First-principles data

[r²SCAN] cubic tantalum carbide in No. 225 (remark: not checked against measurements): bulk ballistic G/A along [101̄] (T = 300 K) = 1.07 ×10¹⁵ S/m²
[PBEsol (partly with r²SCAN force constants) + T-matrix and Boltzmann transport] zinc-blende indium arsenide, In-site Cd, charge -1, no free-carrier scattering (remark: the same calculation in r2SCAN missed its lab check on dopants that give free carriers; the defect's scattering is probably a little low; the host's gap nearly or wholly closes in this functional): κL at 300 K with 1 × 10¹⁷ defects/cm³ = 20.8 W/m-K, phonon thermal conductivity at 300 K and a defect density of 1 × 10¹⁸ cm⁻³ = 20.8 W/m-K, κ_lat(300 K) at a defect concentration of 1×10¹⁹ cm⁻³ = 20.3 W/m-K, lattice heat conductivity for 1 × 10²⁰ defects per cubic centimetre at 300 K = 17.6 W/m-K, κph (T = 300 K, n_def = 1 × 10²¹ cm⁻³) = 11.5 W/m-K
[r²SCAN+rVV10] bare Ru(0001), C atom (bonded to 3 H and Si; one of 2 alike) of intact adsorbed SiMe2Cl2, coverage 0.99 per nm² (remark: at best metastable, as a reacted form is lower): minimum C–H bond length = 1.09 Å, maximum bond distance r_max(C–H) = 1.10 Å, C–Si bond length = 1.84 Å, height relative to the topmost heavy atom of the surface before adsorption = 3.6 Å
[LAK on r²SCAN geometries] GaAlAs₂:Zn (P-4m2, [Zn] = 6.8×10²⁰ cm⁻³, 6.25% of Al sites), ordered alloy, periodic array of neutral dopants, at the undoped r2SCAN lattice, no spin-orbit coupling (remark: the same calculation in HSE06 missed its lab check): increase in the optical absorption threshold energy = 0.141 eV, hole optical effective mass = 0.506 m_e, ωp (unscreened) = 1.36 eV
[r²SCAN molecular dynamics] rearranged amorphous Si₃N₄ with F and NH, one impact of a neutral 50 eV Ar atom, incident at 75° from the normal, on a line that passes 0.80 Å from H 0.7 Å above the top and 1.53 Å from N at the top, slab at 0 K (remark: not checked against measurements; one trajectory, not a mean; a learned potential made the glass): final translational energy E_f of scattered Ar = 27.97 eV, E_f/Ei of the scattered Ar = 55.9 %, polar exit angle θf of scattered Ar, measured from the normal = 64 degrees, scattering angle θ of reflected argon (from the direction of incidence) = 45 degrees
[RPBE//r²SCAN+rVV10] bixbyite-structured In₂O₃ (111) surface without adsorbates, etch step *InCl + HCl(g) → *InCl-Cl + H (on 1 O) (HCl splitting its H-Cl bond; once the site has reacted with 1 HCl), 1.78 nm² cell (remark: not checked against measurements): energy change on adsorption of the intact reactant (negative if bound) = 0.07 eV
[r²SCAN-D4//ωB97X-D3(BJ)] the gas-phase abstraction Ta(CH3)3Cl2 + SiCl3 → Ta(CH3)3Cl + SiCl4 (remark: the same calculation in ωB97M-V missed its lab check on transition metals' reaction enthalpies; strong spin-orbit coupling is left out): enthalpy of reaction at 298 K = -13.0 kJ/mol
[r²SCAN with half a core hole] amorphous indium gallium zinc oxide with an atomic ratio of In:Ga:Zn = 2:3:1, O atom (of a hydroxyl; neighbours Ga at 1.89 Å (which has 5 O), In at 2.10 Å (6 O), Zn at 2.27 Å (5 O); H at 0.990 Å; 0.99 Å from the defect) at interstitial H (charge +1; as a hydroxyl; nearest metals Ga at 2.4 Å, Ga at 2.5 Å, Ga at 2.6 Å, In at 2.8 Å and Zn at 2.8 Å), 1 eV broadening, energy scale calibrated to ZnO's measured peak (remark: not checked against measurements; a learned potential made the glass): cross section at the 1st of 3 maxima in the O K-edge NEXAFS spectrum = 0.78 Mb, cross section at the 2nd of 3 maxima in the O K-edge NEXAFS = 1.46 Mb, peak absorption cross section σ_peak at the oxygen K edge (3rd peak out of 3) = 0.50 Mb
[r²SCAN+rVV10//rev-vdW-DF2] reaction C₂H₂* → 2 CH* on Al/Co-terminated CoAl(110) precovered with 4.4 AlCl per nm², 0.91 nm² cell (remark: the same calculation in rev-vdW-DF2 missed its lab check on clean surfaces' barriers; the barrier may be too high, as the path starts above the reactants' lowest state; any barrier to entering the layer is left out; the slab's lower magnetic state isn't used): apparent activation barrier, referenced to the gas-phase reactant = -1.71 eV
[r²SCAN+rVV10//rev-vdW-DF2] the reaction SiH3CH3* → SiH2CH3* + H* on Si-terminated TaSi2(10-12) precovered with 3.9 N(CH3)2 per nm², 1.53 nm² cell (remark: the same calculation in rev-vdW-DF2 missed its lab check on clean surfaces' barriers; an adsorbed state may be short-lived; the surface itself rearranges; the layer rearranges into a higher form than its reference, and a lower one may exist; getting through the layer probably has a higher barrier; the top lies below the separated reactants or products): activation energy (Ea) relative to the adsorbed reactant state = -0.06 eV
[r²SCAN+rVV10] rutile TiO2 with 2 Al for Ti and 1 O vacancy in 8 formula units, lowest arrangement found, (110) film clamped to the lattice of RuO2, space group Cm, the ideal rutile cell's axes a ≤ b (remark: not checked against measurements; the film keeps a shear from its dopants' order): unit cell parameter a = 4.462 Å, b lattice parameter = 4.462 Å, unit cell parameter c = 3.106 Å
[HISS] Si DB backed by three Si atoms near the Si(001)/SiO₂ interface, interface model 3, 0.8 Å into the Si from interface 2, total charge 0, reaction: Si• + H2O → Si-OH + H (remark: one path at one site in one model; the bonds that change differ from those named; the released atom ends up bonded, not free; not checked against measurements): saddle-point energy relative to the neutral dangling bond and H₂O at infinite separation = 1.18 eV
[r²SCAN on HSE06 geometries] baddeleyite (zirconia), Zr-site Al complexed with Zr-site Hf, charge 0, spin 1/2, about C1 symmetry, nucleus: O with 3 Zr at 2.03 to 2.18 Å, 2.97 Å from the atom with the most spin (remark: a lower, rearranged state exists): electric quadrupole interaction constant eQV_zz/h of O-17 = -0.98 MHz, atomic spin population (Voronoi partitioning) = 0.026 electrons
[r²SCAN+rVV10] polar orthorhombic (Pca21) ZrO2 with Nd on 6.25% of the cation sites and compensating vacancies on 1.56% of the O sites, (001) film at 0% biaxial strain, one quasi-random Zr30Nd2O63 cell, single domain, axis 1 the long one and 3 along the polarization as counted from fluorite: clamped-ion piezoelectric constant e33 = 0.61 C m⁻², ion-relaxation contribution to e33 = -2.33 C m⁻², C33 (clamped-ion) = 411 GPa
[harmonic transition-state theory on r²SCAN+rVV10//rev-vdW-DF2] reaction Rh(EtCp)(cod)* → Rh(cyclo[C(CHCH3)CHCHCHCH])(cod)* + H* on Rh(211) precovered with 7.9 O per nm², 1.78 nm² cell, cod: 1,5-cyclooctadiene (remark: the same calculation in rev-vdW-DF2 missed its lab check on clean surfaces' barriers; the barrier may be too high, as the path starts above the reactants' lowest state; the surface itself rearranges; the layer rearranges into a higher form than its reference, and a lower one may exist; any barrier to entering the layer is left out; the slab's lower magnetic state isn't used; may be too fast, as any rise to the separated fragments isn't counted): log10(reaction probability per collision from the gas) at 300 °C, site blocking by the layer ignored = -0.5
[LC-ωPBE-D3(BJ)/SMD//B3LYP-D4] Si–O bond-breaking reaction of the SiO₂ model cluster Si(OH)F₂-OSiH₃ with HF and H₃PO₄ in water, 3 further explicit waters, etchant at 1 mol/L, its parts already together, associative path (remark: this method missed its lab check): free energy of the hydrogen-transfer transition state TS2 with respect to the isolated reactants at 25 °C = 40.5 kJ/mol, Gibbs free energy change from the separated reactants to the second intermediate, an adduct, at 25 °C = 38.6 kJ/mol